r²SCAN predicts that Ga2Cr3MoC2 in P3m1 has an imaginary dielectric function ε2 (interband only) at 0.5 eV of 19, an imaginary dielectric function ε2 (interband only) at 0.75 eV of 34, an imaginary dielectric function ε2 (interband only) at 1 eV of 42, an imaginary dielectric function ε2 (interband only) at 1.25 eV of 40, an imaginary dielectric function ε2 (interband only) at 1.5 eV of 26 and an imaginary dielectric function ε2 (interband only) at 2 eV of 22.

r²SCAN predicts that Sn3RhNi2La3 in P-62m has an imaginary dielectric function ε2 (interband only) at 0.5 eV of 19, an imaginary dielectric function ε2 (interband only) at 0.75 eV of 16, an imaginary dielectric function ε2 (interband only) at 1 eV of 26, an imaginary dielectric function ε2 (interband only) at 1.25 eV of 24, an imaginary dielectric function ε2 (interband only) at 1.5 eV of 23 and an imaginary dielectric function ε2 (interband only) at 2 eV of 25.

r²SCAN+U predicts that FePtO4 in Cmmm has an imaginary dielectric function ε2 (interband only) at 0.5 eV of 22, an imaginary dielectric function ε2 (interband only) at 0.75 eV of 9.9, an imaginary dielectric function ε2 (interband only) at 1 eV of 4.0, an imaginary dielectric function ε2 (interband only) at 1.25 eV of 2.8, an imaginary dielectric function ε2 (interband only) at 1.5 eV of 2.7 and an imaginary dielectric function ε2 (interband only) at 2 eV of 2.9.

r²SCAN predicts that Au4AgPt in Cmmm has an imaginary dielectric function ε2 (interband only) at 3 eV of 9.2 and an imaginary dielectric function ε2 (interband only) at 5 eV of 4.9.